Simulation summary

V_O near the a-ZrO2/a-SiO2 interface, d = 1.4 Å from interface 2 into a-SiO2, first shell 2 Si / 1 Zr by HSE06 (remark: one site in one model; not converged with the cell's size; this method missed its lab check) -> U_eff = E(q+1) + E(q−1) − 2E(q) at q = 0 2.09 eV
Si vacancy near the SiO2/Si(111) interface, depth 1.9 Å in Si (interface 1), site coordinated by 4 Si by r²SCAN (remark: one site in one model; a nearby site is lower; a lower state of another sort isn't counted; the carrier is trapped on other atoms nearby; the same calculation in HSE06 missed its lab check) -> U_eff = E(q+1) + E(q−1) − 2E(q) at q = -1 -0.03 eV
an O vacancy near the interface of amorphous SiO2 on β-Ga2O3(010), 3.1 Å into the amorphous SiO2 from interface 1, at a site bonded to 2 Si by HSE06 (remark: one site in one model; a nearby site is lower; a lower state of another sort isn't counted; this method missed its lab check) -> U_eff = E(q+1) + E(q−1) − 2E(q) at q = +1 -1.97 eV
one C atom replacing Si in the vicinity of the SiO2/4H-SiC(1-100) interface, d = 0.3 Å from interface 1 into a-SiO2, first shell 1 C / 3 O by HISS (remark: one site in one model; includes a wider rearrangement of the stack; involves a charge that breaks a bond of the interface's own; the same calculation in HSE06 missed its lab check) -> U_eff = E(q+1) + E(q−1) − 2E(q) at q = -1 -2.23 eV
interstitial H near the interface of Si3N4 on the polar faces of Al0.25Ga0.75N, 2.0 Å into the amorphous Si3N4 from interface 2, the N face, (000-1), of Al0.25Ga0.75N against Si3N4, bonded to 1 N at charge +1, bonded to 1 N at charge -1 by HSE06 (remark: one site in one model; includes a wider rearrangement of the stack; the defect moves or rebonds away from this site; the H stays a proton, with its electrons on the stack's own atoms; not converged with the cell's size; this method missed its lab check) -> U_eff = E(q+1) + E(q−1) − 2E(q) at q = 0 -2.26 eV
H interstitial near the Al2SiO5/GaN(0001) interface, 1.8 Å into amorphous Al2SiO5 from interface 1, Ga face (0001) of GaN against Al2SiO5, bonded to 1 O at charge +1 and to 1 Si at charge -1 by HISS (remark: one site in one model; includes a wider rearrangement of the stack; the H stays a proton, with its electrons on the stack's own atoms; not converged with the cell's size; its depth differs with its charge; the same calculation in HSE06 missed its lab check) -> U_eff = E(q+1) + E(q−1) − 2E(q) at q = 0 -3.67 eV
vacant Ga site near the interface of pseudomorphic Al0.25Ga0.75N on GaN(0001), 3.5-Å depth in Al0.25Ga0.75N relative to interface 2, where Al0.25Ga0.75N meets the (000-1) N-face of GaN, 4 bonds to N by HSE06 (remark: one site in one model; a broken-symmetry spin state; this method missed its lab check) -> U_eff = E(q+1) + E(q−1) − 2E(q) at q = 0 0.72 eV
interstitial O near the interface of amorphous HfO2 on amorphous In2O3, 2.9 Å into the amorphous In2O3 from interface 2, bonded to 1 Hf + 2 In at charge +1, bonded to 4 In at charge -2 by r²SCAN (remark: one site in one model; the defect moves or rebonds away from this site; not converged with the cell's size; its depth differs with its charge; the same calculation in HSE06 missed its lab check) -> U_eff = E(q+1) + E(q−1) − 2E(q) at q = -1 -0.96 eV
Zn_Hf defect near the interface between amorphous HfO2 and the amorphous InGaZnO4 beneath it, at a depth of 0.5 Å in amorphous HfO2 from interface 2, 8-fold coordinated by O by r²SCAN (remark: one site in one model; involves a charge at which the stack's own anions bond to each other; not converged with the cell's size; the same calculation in HSE06 missed its lab check) -> U_eff = E(q+1) + E(q−1) − 2E(q) at q = -1 0.20 eV
H_i close to the Ge(001)–GeO2 boundary, 0.1 Å into the Ge from interface 2, bonded to 1 O at charge +1, bonded to 1 O at charge -1 by HISS (remark: one site in one model; the H stays a proton, with its electrons on the stack's own atoms; the same calculation in HSE06 missed its lab check) -> U_eff = E(q+1) + E(q−1) − 2E(q) at q = 0 -0.71 eV
W_In defect near the interface between amorphous HfO2 and the amorphous In3GaZn2O8 beneath it, at a depth of 0.7 Å in amorphous In3GaZn2O8 from interface 2, 6-fold coordinated by O by HISS (remark: one site in one model; includes a wider rearrangement of the stack; not converged with the cell's size) -> U_eff = E(q+1) + E(q−1) − 2E(q) at q = +2 -0.86 eV
O vacancy near the interface of HfO2 on SiO2 on Si(001), depth 0.9 Å into a-HfO2 from the second SiO2–HfO2 interface (interface 3), mixed 2 Hf + 1 Si coordination by HSE06 (remark: one site in one model; includes a wider rearrangement of the stack; its rebonding leaves an atom further out short of a bond; not converged with the cell's size; a lower structure may be missing; this method missed its lab check) -> U_eff = E(q+1) + E(q−1) − 2E(q) at q = +1 -2.14 eV
interstitial C near the interface of SiO2 on Si3N4, 1.3 Å into the amorphous SiO2 from interface 2, bonded to 1 N + 1 O + 1 Si at charge +2, bonded to 1 O + 2 Si at charge -2 by r²SCAN (remark: one site in one model; the defect moves or rebonds away from this site; the same calculation in HSE06 missed its lab check) -> U_eff = E(q+1) + E(q−1) − 2E(q) at q = -1 1.28 eV
N_O defect near the interface between amorphous Al2O3 and the amorphous InGaZn4O7 beneath it, d = 0.0 Å from interface 1 into a-Al2O3, first shell 2 Al / 2 Zn by r²SCAN (remark: one site in one model; a lower electronic state wasn't relaxed; includes a wider rearrangement of the stack; not converged with the cell's size; the same calculation in HSE06 missed its lab check) -> U_eff = E(q+1) + E(q−1) − 2E(q) at q = +2 0.92 eV
N on O's site near the interface of amorphous HfO2 on amorphous InGaZn4O7, 0.8 Å into the amorphous InGaZn4O7 from interface 2, at a site bonded to 1 Hf + 1 In + 2 Zn by HISS (remark: one site in one model; includes a wider rearrangement of the stack; the same calculation in HSE06 missed its lab check) -> U_eff = E(q+1) + E(q−1) − 2E(q) at q = 0 -0.71 eV
interstitial O near the interface of SiO2 on the polar faces of Al0.25Ga0.75N, 5.1 Å into the Al0.25Ga0.75N from interface 2, the N face, (000-1), of Al0.25Ga0.75N against SiO2, bonded to 2 Al + 2 Ga at charge +2, bonded to 3 Al at charge -2 by TASK (remark: one site in one model; not converged with the cell's size; the same calculation in HSE06 missed its lab check) -> U_eff = E(q+1) + E(q−1) − 2E(q) at q = -1 -1.10 eV